{"formula": "calcium ferrite-type magnesium aluminium oxide", "sg": "Pnma", "case": "(001) surface plane", "xc": "band alignment in G0W0 (on r²SCAN's bands)", "G₀W₀ ionization energy (IE) of the lowest-energy facet [eV]": 9.62, "electron affinity χ of the lowest-energy surface from G_0W_0 [eV]": 0.78}
{"formula": "Ba3AlO4F", "sg": "I4/mcm", "case": "(101) surface plane", "xc": "band alignment in G0W0 (on r²SCAN's bands)", "remark": "about 2.0 eV less on a face of like energy", "G₀W₀ ionization energy (IE) of the lowest-energy facet [eV]": 6.09, "depth of the G0W0 quasiparticle conduction band edge below the vacuum level [eV]": -0.29}
{"formula": "rubidium perchlorate", "sg": "P6222", "case": "(10-10) surface plane", "xc": "band alignment in G0W0 (on r²SCAN's bands)", "G₀W₀ ionization energy (IE) of the lowest-energy facet [eV]": 10.14, "electron affinity χ of the lowest-energy surface from G_0W_0 [eV]": 0.31}
{"formula": "BaSi(BO3)2", "sg": "R-3", "case": "(10-14) surface plane", "xc": "band alignment in G0W0 (on r²SCAN's bands)", "G₀W₀ ionization energy (IE) of the lowest-energy facet [eV]": 8.71, "electron affinity χ of the lowest-energy surface from G_0W_0 [eV]": 0.63}
{"formula": "NaLi2SF", "sg": "P63/mmc", "case": "(10-10) surface plane", "xc": "band alignment in G0W0 (on r²SCAN's bands)", "G₀W₀ ionization energy (IE) of the lowest-energy facet [eV]": 6.26, "electron affinity χ of the lowest-energy surface from G_0W_0 [eV]": 0.26}
{"formula": "corundum-type Mg4Ta2O9", "sg": "P-3c1", "case": "(0001) surface", "xc": "G0W0 from r²SCAN, with the vacuum from r²SCAN", "G₀W₀ ionization energy (IE) of the lowest-energy facet [eV]": 7.14, "electron affinity χ of the lowest-energy surface from G_0W_0 [eV]": 0.18}
{"formula": "Na2Th8(CN2)5N8", "sg": "R-3m", "case": "(0001) surface plane", "xc": "G0W0 from r²SCAN, with the vacuum from r²SCAN", "G₀W₀ ionization energy (IE) of the lowest-energy facet [eV]": 2.52, "depth of the G0W0 quasiparticle conduction band edge below the vacuum level [eV]": -0.54}
{"formula": "Ba3AlO3NHF", "sg": "Pnma", "case": "(010) surface plane", "xc": "band alignment in G0W0 (on r²SCAN's bands)", "remark": "about 0.7 eV more on a face of like energy", "G₀W₀ ionization energy (IE) of the lowest-energy facet [eV]": 3.49, "depth of the G0W0 quasiparticle conduction band edge below the vacuum level [eV]": -2.13}
{"formula": "Ba2NdSbO6", "sg": "R-3", "case": "(01-12) surface plane", "xc": "G0W0 from r²SCAN, with the vacuum from r²SCAN", "remark": "4f levels left out", "G₀W₀ ionization energy (IE) of the lowest-energy facet [eV]": 6.07, "depth of the G0W0 quasiparticle conduction band edge below the vacuum level [eV]": -0.27}
{"formula": "Li3Al2H9", "sg": "P63/m", "case": "(10-10) surface", "xc": "band alignment in G0W0 (on r²SCAN's bands)", "G₀W₀ ionization energy (IE) of the lowest-energy facet [eV]": 7.13, "electron affinity χ of the lowest-energy surface from G_0W_0 [eV]": 0.76}
{"formula": "Rb3HTe", "sg": "Pm-3m", "case": "(110) surface plane", "xc": "band alignment in G0W0 (on r²SCAN's bands)", "G₀W₀ ionization energy (IE) of the lowest-energy facet [eV]": 3.77, "depth of the G0W0 quasiparticle conduction band edge below the vacuum level [eV]": -0.95}
{"formula": "MgB12", "sg": "Fm-3m", "case": "(110) surface", "xc": "band alignment in G0W0 (on r²SCAN's bands)", "remark": "the crystal distorts in a learned potential", "G₀W₀ ionization energy (IE) of the lowest-energy facet [eV]": 5.79, "depth of the G0W0 quasiparticle conduction band edge below the vacuum level [eV]": 4.69}
{"formula": "Ge9Se16F4", "sg": "P1", "case": "(001) surface plane", "xc": "band alignment in G0W0 (on r²SCAN's bands)", "remark": "from the mean of two unlike faces", "G₀W₀ ionization energy (IE) of the lowest-energy facet [eV]": 7.80, "depth of the G0W0 quasiparticle conduction band edge below the vacuum level [eV]": 4.82}